Simulation summary

crystal	symmetry	system	functional	result
SnSi6C7	Imm2, No. 44	-	HSE06	volume 10.9 Å³ per atom
ZrAg5	P4/mmm, No. 123	-	PBEsol+SOC	theoretical band gap 0.00 eV
LuAgMo2O8	P-3m1	-	PBEsol	lowest optical phonon at the zone centre (negative if imaginary) -48.32 cm⁻¹; mean electronic relative permittivity 3.865; long-wavelength refractive index (mean over directions) 1.966; birefringence (extraordinary less ordinary index) -0.175
SrSc2S3O	Cmc21, No. 36	+0.75% equibiaxial strain in (001)	PET-OMat-S+D3(BJ) (machine-learned potential)	energy relative to the unstrained cell 0.876 meV/atom; mean in-plane stress, positive in tension 0.959 GPa
MoRu5	Cmmm	at 6 GPa	r2SCAN	volume 13.7 Å³ per atom
vanadium aluminum carbide MAX phase	P63/mmc, No. 194	-	PET-OMat-S (machine-learned potential)	volume 12.0 Å³ per atom
TaW8	I4/mmm	-	PBEsol	energy of formation -0.05 eV per atom
TiPt2S5Se	Cm, No. 8	+1.5% strain along the [100] axis, no transverse cell relaxation	HSE06+D3(BJ)	theoretical smallest direct gap 1.431 eV